Simulation summary

formula & system & functional & remark & Hf 4f7/2 core-level binding energy (CLBE, from the surface's pre-adsorption vacuum level, aligned to one measured peak) [eV] \\
\hline
monoclinic HfO₂(001) after fluorination, with 7.6 F atoms/nm² in bridge sites & surface Hf atom (bonded to 4 O and 2 F, and to O of the adsorbate; 1.0 Å below the adsorbate-free surface's top heavy atom) beside reacted hexafluoroacetylacetone (enol) (split into C5HF6O2 (on Hf) and H (on O)), adsorbate coverage of 0.95 per nm² & PBEsol ΔSCF on r2SCAN+rVV10 geometries & its lab check passed, but had no case like this; one of several forms of this termination; the surface is metastable, as it has a lower form; its calibration, in a metal, may not carry over; other products may be lower; less sure for a transition metal in a compound & 22.24 \\